Computed values

SCAN+rVV10 run on tetragonal SrAg6Si2 (P4/mmm, no. 123) finished: ΔEf = -0.16 eV atom⁻¹
SevenNet-l3i5 (machine-learned potential) run on trigonal HgMg7S6Se2 (P3m1, no. 156) finished: ΔEf = -1.20 eV atom⁻¹
PBEsol run on tetragonal MnRh2In4 (P4/mmm, no. 123) finished: ΔEf = -0.22 eV atom⁻¹
r2SCAN run on hexagonal HfZrN2 (P-6m2, no. 187), initial symmetry P-6m2 finished: ΔEf = -1.96 eV atom⁻¹
r2SCAN run on trigonal Sr5PbSe6 (P-31m, no. 162) finished: ΔEf = -2.01 eV atom⁻¹
r2SCAN run on tetragonal Ba2Ca2As2O (I4/mmm, no. 139) finished: ΔEf = -1.98 eV atom⁻¹
r2SCAN run on rhombohedral PdCu2In2 (R-3m, no. 166) finished: ΔEf = -0.16 eV atom⁻¹
PET-OMat-S (machine-learned potential) run on orthorhombic TiNb3B4 (Pmm2, no. 25) finished: ΔEf = -0.79 eV atom⁻¹
OFR2 run on Fe4IrPdGe2 (P-4m2) (remark: doubtful: it includes the strain energy of another functional's geometry) finished: ΔEf = -0.09 eV atom⁻¹
SevenNet-0 (machine-learned potential) run on BaGa2PbO6 (R-3) finished: ΔEf = -1.78 eV atom⁻¹
PBEsol run on orthorhombic Fe5Co6Ga (Immm, no. 71) finished: ΔEf = -0.09 eV atom⁻¹
PET-OMat-S (machine-learned potential) run on CoPd3 (Cmmm) finished: ΔEf = 0.05 eV atom⁻¹
r2SCAN run on NpIr2 (Fd-3m) finished: ΔEf = -0.71 eV atom⁻¹
r2SCAN run on tetragonal Pb2AlBiO6 (I4/m, no. 87) finished: ΔEf = -1.61 eV atom⁻¹
MACE-MPA-0 (machine-learned potential) run on trigonal ZrTaNb (P3m1, no. 156) finished: ΔEf = 0.09 eV atom⁻¹
PBEsol+D3(BJ) run on Ag2SiSe2S (Cmc21) (remark: doubtful: it includes the strain energy of another functional's geometry) finished: ΔEf = -0.21 eV atom⁻¹
rMS-RPBEl run on trigonal Ti2SiMoC4 (P3m1, no. 156) (remark: doubtful: it includes the strain energy of another functional's geometry) finished: ΔEf = 0.06 eV atom⁻¹
PET-OMat-S (machine-learned potential) run on TiPt3Au2 (Cmmm) finished: ΔEf = -0.49 eV atom⁻¹
PET-OMAD-S (machine-learned potential) run on monoclinic Mg2Hg2BeZn3S8 (Pm, no. 6) finished: ΔEf = -0.80 eV atom⁻¹
PET-OMat-S (machine-learned potential) run on AgAu2CuIn2 (P3m1) finished: ΔEf = -0.03 eV atom⁻¹
r2SCAN run on orthorhombic AuNi4In (Cmmm, no. 65) finished: ΔEf = 0.03 eV atom⁻¹
r2SCAN run on Mg2Zn4Se5Te (Cm) finished: ΔEf = -0.97 eV atom⁻¹
r2SCAN+rVV10 run on cubic CoFe7 (Fm-3m, no. 225) finished: ΔEf = 0.09 eV atom⁻¹
vdW-DF-cx run on orthorhombic Ta2IrCo3Ni2 (Cmmm, no. 65) (remark: doubtful: it includes the strain energy of another functional's geometry) finished: ΔEf = -0.39 eV atom⁻¹
PBEsol run on tetragonal AuZn2Pd (P4/mmm, no. 123) finished: ΔEf = -0.39 eV atom⁻¹
MS2 run on AuInSe2 (R-3m) (remark: doubtful: it includes the strain energy of another functional's geometry) finished: ΔEf = -0.26 eV atom⁻¹
rev-vdW-DF2 run on trigonal TiPt3S8 (P-3m1, no. 164) finished: ΔEf = -0.72 eV atom⁻¹
r2SCAN run on Mg3Hg2STe4 (R3m) finished: ΔEf = -0.75 eV atom⁻¹
PBEsol run on monoclinic La4AgAuSi4 (Cm, no. 8) finished: ΔEf = -0.73 eV atom⁻¹
SG4 run on trigonal Mg3Cd2HgSe6 (P3m1, no. 156) finished: ΔEf = -0.77 eV atom⁻¹
PBEsol run on Hf7Mo (P4/mmm) finished: ΔEf = 0.11 eV atom⁻¹
LDA run on CsK3S2 (Ibam) (remark: doubtful: it includes the strain energy of another functional's geometry) finished: ΔEf = -1.15 eV atom⁻¹